DFT results

| crystal | space group | system | method | remark | ²⁷Al isotropic hyperfine coupling constant [MHz] | ²⁷Al anisotropic hyperfine constant b (A∥ = a + 2b) [MHz] |
|---|---|---|---|---|---|---|
| θ-Al2O3 | C2/m | vacancy of Al next to a vacancy of O, charge +2, spin 3/2, on the Al site with 4 O at a mean 1.77 Å and the O site with 3 Al at a mean 1.83 Å, about Cs symmetry, nucleus: Al with 4 O at 1.76 to 1.79 Å, 5.98 Å from the atom with the most spin, mean of 2 alike | r2SCAN on HSE06 geometries | the ground state is unsure; the isotropic part lacks core polarization | -4.73 | 0.32 |
| w-aluminium nitride | - | N-on-Al antisite defect (N<sub>Al</sub>), charge +3, spin 1/2, about Cs symmetry, nucleus: Al with 4 N at 1.86 to 1.89 Å, 1.88 Å from the atom with the most spin, mean of 2 alike | HSE06 | the isotropic part lacks core polarization | -29.8 | 1.33 |